Computed values

Q: What does harmonic transition-state theory on r2SCAN+rVV10//rev-vdW-DF2 give for the surface reaction CH$_{2}$NC_ads → CHNC_ads + H_ads on RuAl(110), Al/Ru termination (remark: the same calculation in rev-vdW-DF2 missed its lab check on barriers; the barrier may be far too high, as the path may not begin at the reactant's lowest pose; the slab's lower magnetic state isn't used)?
A: The log10 of the forward rate constant in s⁻¹ (200 °C) is 8.7, the log10 of the forward rate constant in s⁻¹ (300 °C) is 9.3, the log10 of the forward rate constant in s⁻¹ (400 °C) is 9.7 and the log10 of the backward rate constant in s⁻¹ (300 °C, per site at unit coverages) is 6.5.

Task: estimate the RPBE result for zirconium disilicide (Cmcm) (C49 structure, axes c < a < b, in tension along [010], other stresses relaxed) (remark: the same calculation in r2SCAN missed its lab check).
Answer: ideal tensile strength (first peak of the true stress) 17.7 GPa

Task: estimate the rev-vdW-DF2 result for the band of the O-H stretch of hydrogen-bonded OH bonded to Hf and Si (one mode per cell) at the reacting site before the step O-H* + O-Hf(OH)3* → (O)2Hf(OH)2* + H2O (earlier: HfCl4 binds at O-H and loses Cl as HCl, then H2O replaces the grafted group's Cl with OH, releasing HCl (three times)) on a-SiO$_{2}$ surface at a coverage of 4.1 OH/nm² (A$_{cell}$ = 1.5 nm²) (remark: such values missed their lab check in r2SCAN+rVV10; one small patch, and a learned potential made the glass).
Answer: harmonic wavenumber 3333 cm-1

Q: What does r2SCAN+rVV10 give for SiMe3(OMe) adsorbed on Si(111), with one H on each top Si atom (molecular adsorption, coverage 0.87 nm⁻²) (remark: not checked against measurements)?
A: The adsorption energy (negative if bound) is -0.30 eV.

Q: What does ωB97M-V/SMD//B3LYP-D4 with no outer waters give for the aqueous conversion of [Ba(C2H5O7P2)(H2O)6]⁻ (distorted dodecahedral, singlet, ligand bound by 2 phosphoryl O, protonated at alcohol O and phosphoryl O) to [Ba(C2H5O7P2)(H2O)5]⁻ (dodecahedral, singlet, ligand bound by 3 phosphoryl O, protonated at alcohol O and phosphoryl O) (balanced by liquid water; ligand, in any protonation state: 1-hydroxyethane-1,1-diphosphonate) (remark: not checked against measurements)?
A: The standard Gibbs energy change at 25 °C is -7.7 kJ/mol.

Task: estimate the DD-PBE0 on HSE06 geometries result for Si on C's site next to vanadium (V, which isn't a vacancy) on Si's site in 4H-SiC (P63mc) (4H polytype, charge +2, spin 1/2, on the hexagonal site of C and the hexagonal site of Si, about Cs symmetry, nucleus: V with 4 C at 2.14 to 2.39 Å and 6 Si at 2.17 to 2.64 Å, part of the defect and with the most spin).
Answer: net spin on the atom (in its Voronoi cell) 0.830 electrons

Task: estimate the r2SCAN result for a Si vacancy near the SiO$_{2}$/4H-SiC(11-20) interface (interface 1, site 0.7 Å inside 4H-SiC, with 3 C and 1 O nearest neighbours bonded) (remark: one site in one model; shallow levels aren't counted; the defect moves or rebonds away from this site; includes a wider rearrangement of the stack; its rebonding leaves an atom further out short of a bond).
Answer: stable charge with the Fermi level at the VBM of 4H-SiC 2 e and stable charge with the Fermi level at the CBM of 4H-SiC -2 e

Q: What does HSE06 give for a defect pair of a substitutional hafnium impurity at the aluminum site and a substitutional yttrium impurity at the aluminum site in α-alumina (most stable configuration of each charge state) (remark: the supercell may bias an open shell's anisotropy; its two charges lie on unlike sites or axes; not checked against measurements)?
A: The transition level above the valence band top at a hydrostatic volume change of -1.5% (0/-1) is 7.514 eV, the transition level above the valence band top at a hydrostatic volume change of +1.5% (0/-1) is 7.338 eV, the transition level above the valence band top at -2% biaxial strain in the (001) plane (0/-1) is 7.226 eV, the transition level above the valence band top at +2% biaxial strain in the (001) plane (0/-1) is 7.390 eV, the transition level above the valence band top at -1% strain under uniaxial stress along [100] in the most favourable orientation (0/-1) is 7.352 eV and the transition level above the valence band top at +1% strain under uniaxial stress along [100] in the most favourable orientation (0/-1) is 7.380 eV.

Task: estimate the r2SCAN on r2SCAN+rVV10 geometries result for a Ga atom (in C2H5Ga; bonded to C, and to 3 N of the surface) of reacted GaEt3 (split into C2H5Ga (on N) and 2 × C2H5 (on Si)) on pristine (0001) facet of β-phase Si$_{3}$N$_{4}$ (0.67 nm⁻² coverage) (remark: the surface is metastable, as it has a lower form; other products may be lower).
Answer: Bader charge of Ga (ground state) 1.50 e, Bader charge of Ga (with the core hole, counting its charge) 1.75 e and adsorbate's gain of Bader electrons with the core hole (which overstates the charge transfer) 0.47

Q: What does LAK on r2SCAN geometries give for β-Ga2O3 (C2/m) with Y on 8.33% of the Ga sites (3.2×10²¹ cm⁻³) (periodic array of neutral dopants, site beside 6 O, at the undoped r2SCAN lattice, no spin-orbit coupling) (remark: not checked against measurements)?
A: The dopant scattering potential for electrons (rms matrix element times cell volume, between states 0.87 Å⁻¹ apart and 1.74 eV from the band edge) is 25 eV Å³.

Task: estimate the rev-vdW-DF2 result for an ordered monolayer of the carboxylic acid C8H8O2 (R-COOH → RCOO* + ½ H2, R = benzyl) on adsorbate-free Pt(111) surface (4.28 molecules per square nanometre, with 2 in the computational cell) (remark: not checked against measurements).
Answer: reaction energy per molecule (from the uncoated surface and the gas, negative if favourable) -0.68 eV, reaction energy per area (from the uncoated surface and the gas, negative if favourable) -2.9 eV/nm² and work function of the uncoated surface 5.98 eV

Task: estimate the LAK with a full core hole on r2SCAN geometries result for an O atom (neighbours Ga at 1.78 Å (which has 4 O), Zn at 1.89 Å (4 O), Zn at 1.96 Å (6 O); 3.32 Å from the defect) at an O vacancy (charge +2; the missing O was bonded to 1 Ga and 2 Zn; nearest metals Ga at 2.0 Å, Ga at 3.0 Å, Zn at 3.0 Å, Zn at 3.0 Å and Ga at 3.1 Å) in amorphous InGaZnO$_{4}$ quenched at 270 K/ps (remark: such values missed their lab check; a learned potential made the glass; includes a lasting rearrangement of the glass).
Answer: shift of the onset of the O K-edge absorption (relative to the same atom without the defect) -0.10 eV and shift of the centroid of the O K-edge absorption (relative to the same atom without the defect) 0.15 eV

Q: What does HSE06 give for a defect pair of a substitutional beryllium impurity at the aluminum site and a substitutional zinc impurity at the aluminum site in w-aluminum nitride (charge +1, spin 3/2, about Cs symmetry, nucleus: Al with 4 N at 1.87 to 1.92 Å, 3.79 Å from the atom with the most spin, mean of 2 alike) (remark: a lower, rearranged state exists; a state with opposed spins is lower; the ground state is unsure; the isotropic part lacks core polarization)?
A: The principal ²⁷Al hyperfine value (smallest in size) is -7.78 MHz, the principal ²⁷Al hyperfine value (middle in size) is -8.76 MHz and the principal ²⁷Al hyperfine value (largest in size) is -8.87 MHz.

Q: What does PBEsol + Kubo-Greenwood give for anti-site disordering in trichromium silicide (Pm-3n) (LRO parameter S = 0.75 (S = 1 ordered, S = 0 random), ferromagnetic starting moments, static lattice, direction-averaged) (remark: not checked against measurements)?
A: The residual resistivity of one spin channel alone (spin parallel to the starting moments) is 200 μΩ cm and the residual resistivity of one spin channel alone (spin antiparallel to the starting moments) is 200 μΩ cm.

Q: What does r2SCAN give for iron diffusing by the vacancy mechanism in titanium diboride (P6/mmm) (substituting for Ti, as a complex with a vacant Ti site)?
A: The Bader charge of Fe (at the transition state) is 0.63 e, the magnetic moment of Fe (at the transition state) is 2.61 μB, the relaxation volume (at the transition state) is 3.0 Å³, the shortest Fe-B distance (at the transition state) is 2.23 Å and the shortest Fe-Ti distance (at the transition state) is 2.47 Å.

Task: estimate the G0W0@ωB97X-D3(BJ)//ωB97X-D3(BJ) result for gaseous SbH2(NHtBu) (name: (tert-butylamido)dihydridoantimony) (remark: not checked against measurements).
Answer: binding energy of occupied level 2 (counted from the highest, with levels of like energy grouped) 9.4 eV, binding energy of occupied level 3 (counted from the highest, with levels of like energy grouped) 11.4 eV, binding energy of occupied level 4 (counted from the highest, with levels of like energy grouped) 11.9 eV, binding energy of occupied level 5 (counted from the highest, with levels of like energy grouped) 12.2 eV, binding energy of occupied level 6 (counted from the highest, with levels of like energy grouped) 12.6 eV and binding energy of occupied level 7 (counted from the highest, with levels of like energy grouped) 13.1 eV

Task: estimate the PBEsol on r2SCAN+rVV10 geometries result for an MFM capacitor at 0 V (ferroelectric: Pca21 Hf$_{0.5}$Zr$_{0.5}$O$_{2}$ (111), both electrodes: Rh (111)) (6 cation planes thick, ordered alloy, fcc Rh strained to fit the film, abrupt single-domain model, polarization counted from cubic fluorite, with 1/2 O added for each outermost cation at its top interface) (remark: not checked against measurements).
Answer: difference between the polarities in the two interfaces' mean electron barrier (polarized up minus down) 0.07 eV and energy difference between the polarities (polarized up minus down) -0.45 J/m²

Q: What does DD-PBE0 on HSE06 geometries give for a substitutional iron impurity at the hafnium site in zircon-type hafnium silicate (charge 0, spin 3, about C1 symmetry, nucleus: Fe with 6 O at 1.99 to 2.14 Å, part of the defect and with the most spin) (remark: transition-metal guests' couplings missed their lab check; the ground state is unsure; the orbital term is left out, and may be large)?
A: The isotropic ⁵⁷Fe hyperfine coupling a is -18.8 MHz and the axial ⁵⁷Fe hyperfine coupling b (A∥ = a + 2b) is 0.18 MHz.

Task: estimate the RPBE ΔSCF on r2SCAN+rVV10 geometries result for a C atom (in C4CoO4; bonded to O and Co, and to Co of the surface) of reacted Co2(CO)8 (split into 2 × C4CoO4 (on Co and Si)) on (111)-oriented CoSi$_{2}$ with a bare surface ending in the atomic planes Si, Co, Si (0.91 nm⁻² coverage) (remark: not checked against measurements; other products may be lower).
Answer: core-level C 1s binding-energy shift (relative to C bonded to O and Co in gaseous Co2(CO)8, a mean over 6 such atoms, after adding the adsorbate-free surface's work function) -2.71 eV

Q: What does RPBE ΔSCF on r2SCAN+rVV10 geometries give for a surface Ru atom (bonded to 9 Ru, and to Al of the adsorbate; level with the adsorbate-free surface's top heavy atom; one of 3 alike) beside the adsorbed product of the step AlMe2* → AlMe* + Me* (earlier: AlMe3 monomer dissociates at its bond to Me) on bare Ru(0001) slab (0.99 nm⁻² coverage) (remark: its lab check passed, but had no case like this; one Me had left the Al atom beforehand, which the equation doesn't show; the product may have lower forms)?
A: The core-level Ru 3d5/2 binding energy (from the Fermi level, calibrated to one measured line) is 279.62 eV and the core-level Ru 3d5/2 binding-energy shift (relative to the substrate's own line) is -0.38 eV.

Q: What does r2SCAN+rVV10 give for the reaction NH3(g) → NH2* + H* (dissociative adsorption) at two neighbouring top atoms (bare C and bare C) on (111) surface of diamond covered with hydrogen except at the reaction site (lateral cell area of 0.88 nm²) (remark: a structure isn't fully relaxed; its electronic state is in doubt)?
A: The zero-point correction to the transition-state energy (relative to the separated reactants) is -0.10 eV, the zero-point correction to the adsorption energy before reaction is 0.04 eV and the zero-point correction to the reaction energy (from the separated reactants to the product) is 0.21 eV.

Q: What does DD-PBE0 on HSE06 geometries give for Tc on Ti's site in rutile TiO2 (P42/mnm) (charge 0, spin 3/2, about D2h symmetry, nucleus: Tc with 6 O at 1.99 to 2.00 Å, part of the defect and with the most spin) (remark: not checked against measurements)?
A: The quadrupole coupling eQVzz/h of ⁹⁹Tc is -6.99 MHz.

Task: estimate the PBEsol result for the band of the Hf-N stretch of N bonded to two C, Ge and Hf (mixed with the skeletal bend at N bonded to two C, Ge and Hf; skeletal bend at Ge bonded to three Ge and N; one mode per cell) at the reacting site after the step Hf(NMe2)4 → Hf(NMe2)3* + NMe2* on p(2×2) buckled-dimer reconstruction of clean Ge(100) (A$_{cell}$ = 1.3 nm²) (remark: another conformer than in r2SCAN+rVV10; the product may have lower forms).
Answer: harmonic wavenumber 466 cm-1

Task: estimate the PBEsol result for wz-AlN alloyed with As at an anion fraction of 4.17% (homogeneous ferroelectric switching via the layered hexagonal (h-BN-like) state, Al$_{48}$N$_{46}$As$_{2}$ supercell, zero external stress) (remark: the same calculation in r2SCAN+rVV10 missed its lab check; real films switch at far lower fields).
Answer: intrinsic coercive field from the path's steepest slope (forward) 39.6 MV/cm and intrinsic coercive field from the path's steepest slope (backward) 39.5 MV/cm

Q: What does rev-vdW-DF2 give for solid Dy(C11H24N3)(C5H5)2 (C11H24N3 has SMILES CC(C)[N-]C(=NC(C)(C)C)NC(C)C) (molecular crystal, space group Pbca, 8 formula units per primitive cell)?
A: The density is 1.547 g/cm³, the shortest lattice constant is 10.908 Å, the middle lattice constant is 14.894 Å and the longest lattice constant is 25.959 Å.

Task: estimate the LAK on r2SCAN geometries result for an O atom (bonded to 2 In and 2 Zn at 1.95 to 2.16 Å) in amorphous oxide with a metal composition of In:Ga:Zn = 2:1:3 (undefected host, quenched structure no. 4) (remark: such values missed their lab check; a learned potential made the glass).
Answer: quadrupole coupling C_Q of ¹⁷O -1.97 MHz

Q: What does rev-vdW-DF2 give for an interstitial H atom just below the stepped (211) surface of rhodium (9.9 H/nm² adlayer (7 per cell), weakest-bound atom placed in its most stable position at most 2.15 Å beneath the surface, all others adsorbed)?
A: The largest displacement of a host atom (in the cell, from all its H atoms together) is 0.12 Å and the strain energy of the host lattice (in the cell, from all its H atoms together) is 0.23 eV.

Task: estimate the r2SCAN + harmonic transition-state theory result for interstitial oxygen diffusion in Ta$_{4}$N$_{5}$ (I4/m) (fastest direction: [001]) (remark: not checked against measurements; most of the impurity would be trapped at vacancies, so a measured diffusivity would be lower).
Answer: log10 of the diffusivity in m²/s (100 °C) -33.3, log10 of the diffusivity in m²/s (400 °C) -21.3, log10 of the diffusivity in m²/s (800 °C) -15.7, activation energy of diffusion (Arrhenius slope at 400 °C) 2.01 eV and log10 of the diffusion prefactor D0 in m²/s (400 °C) -6.2

Q: What does r2SCAN+rVV10//rev-vdW-DF2 give for the reaction Ir(C2H4)2(acac)* → Ir(CH3C(O)CC(CH3)O)(C2H4)2* + H* on Ir(211) precovered with 2.2 Si per nm² (1.82 nm² cell, acac: acetylacetonate) (remark: the same calculation in rev-vdW-DF2 missed its lab check on clean surfaces' barriers; the clean surface's value is doubtful; it binds differently on the clean surface)?
A: The energy of the transition state less that on the clean surface, both relative to the gas is -0.80 eV.

Task: estimate the LAK on r2SCAN geometries result for an O atom (bonded to 2 In, 1 Ga and 1 Zn; 3.53 Å from the defect) at an O vacancy with one H 4.3 Å away (charge -1; as H on metal; the missing O was bonded to 2 In and 2 Zn; the metals nearest to the vacant site are In at 1.7 Å, Zn at 1.9 Å, Zn at 2.0 Å, Zn at 2.6 Å and Zn at 3.3 Å) in amorphous oxide with a metal composition of In:Ga:Zn = 1:1:2 (remark: such values missed their lab check; a learned potential made the glass; it may ionize in a larger cell; metals trap two of the electrons, and in HSE06 such forms are almost never as stable as charge +1; includes a lasting rearrangement of the glass).
Answer: quadrupole coupling C_Q of ¹⁷O -3.67 MHz

Q: What does PBEsol ΔSCF on r2SCAN+rVV10 geometries give for a Cl atom (bonded to 3 W of the surface) of reacted MoO2Cl2 (split into ClMoO2 (on W) and Cl (on W)) on W(110), with half a layer of O in threefold hollows (2×1) (coverage 0.88 per nm²) (remark: its lab check passed, but had no case like this; other products may be lower)?
A: The core-level Cl 2p3/2 binding energy (from the Fermi level, calibrated to one measured line) is 199.27 eV.

Q: What does B2GP-PLYP-D3(BJ)//ωB97X-D3(BJ) give for the gas-phase EI fragmentation pathway Cr(CO)$_{4}$(PH$_{3}$) + e⁻ → [Cr(CO)$_{4}$]⁺ + PH$_{3}$ + 2e⁻ (remark: not checked against measurements; a ground state's spin is unsure)?
A: The thermochemical threshold energy at 0 K is 9.57 eV.